Formula & Symmetry & System & Functional & Result \\
\hline
Mo0.875W0.125O3 & P21/c & random alloy & r2SCAN & volume 13.4 Å³/atom \\
tetragonal Co1 Ru1 Si2 Sr2 & P$\bar{4}$m2, No. 115 & - & r2SCAN+rVV10 & μ$_{0M}$ 0.043 T; DOS spin polarization at E$_{F}$ 16 % \\